Calculated properties

W(CO)₆ on amorphous Si₃N₄ (4.3 NH₂ and 4.3 NH per nm²), 0.86 intact molecules per nm² by r2SCAN+rVV10 (remark: one small patch, and a learned potential made the glass; the surface is metastable, as it has a lower form; at best metastable, as a reacted form is lower in r2SCAN+rVV10) -> shortest nonbonded O···H distance between adsorbate O and surface H 2.42 angstrom